Q: What does PBEsol give for the band of the umbrella of CH3 bonded to Ga (2 modes per cell) at the reacting site before the step O-GaMe2* + H2O → O-GaMe(OH)* + CH4 (earlier: GaMe3 binds at O-H and loses Me as CH4) on amorphous InGaZnO4 with 6.9 OH per nm² (1.2 nm² cell) (remark: not checked against measurements; one small patch, and a learned potential made the glass; noisy force constants; rough, from few k-points)?
A: The IR band intensity per simulation cell (sum over both field directions parallel to the surface) is 15 km/mol.

Q: What does r2SCAN+rVV10 give for the reaction Si-O + HF → Si-F + H-O of one molecule with one Si-O bond in CaMgSi2O6 (amorphous) (at one 1.6 Å bond picked as typical, with the attacked Si bonded to 4 O, and the leaving O to 1 Si, 1 Mg and 1 Ca at angles of 118° and 144° to the bond) (remark: this method missed its lab check on reaction energies; a learned potential made the glass; other bonds change too; the search is unsure in glasses with a metal; the molecule splits at another bond first)?
A: The Gibbs free energy of reaction at 25 °C with each gas at 1 bar is 0.23 eV, the Gibbs free energy of reaction at 400 °C with each gas at 1 bar is 0.81 eV and the Gibbs free energy of reaction at 900 °C with each gas at 1 bar is 1.55 eV.

Q: What does PBEsol on HSE06 geometries give for Mn on Ga's site next to interstitial N in wurtzite GaN [P63mc] (charge -1, spin 2, about Cs symmetry, nucleus: N with 1 N at 1.41 Å, 2 Ga at 1.85 to 2.02 Å and 1 Mn at 1.92 Å, part of the defect, 1.92 Å from the atom with the most spin, mean of 2 alike)?
A: The isotropic hyperfine parameter A_iso of ¹⁴N is 0.28 MHz, the ¹⁴N dipolar HFCC A_dip (A∥ = A_iso + 2A_dip) is -1.16 MHz, the quadrupolar coupling constant C_Q for nitrogen-14 is 3.37 MHz and the spin density integrated over the atom's Voronoi cell is -0.027 electrons.

Q: What does r2SCAN give for indium monoarsenide (InAs) [F-43m] (compressive loading in the [100] direction, uniaxial stress state)?
A: The lateral strain ε_lat parallel to [010] at 0.8% axial shortening is 0.3 %, the lateral strain ε_lat parallel to [010] at 2% axial shortening is 0.7 %, the lateral strain ε_lat parallel to [010] at 4% axial shortening is 1.5 %, the lateral strain ε_lat parallel to [010] at 6% axial shortening is 2.3 %, the lateral strain ε_lat parallel to [010] at 8% axial shortening is 3.1 % and the lateral strain ε_lat parallel to [010] at 10% axial shortening is 3.9 %.